## C9H5F3MoO3 (P1), at 8 GPa
r²SCAN+D3(BJ) results
lowest optical phonon at the zone centre (negative if imaginary): 62.65 cm⁻¹

## Br8C10 (P21/c)
PET-MAD-S 1.6+D3(BJ) (machine-learned potential) results
lowest optical phonon at the zone centre (negative if imaginary): 16.78 cm⁻¹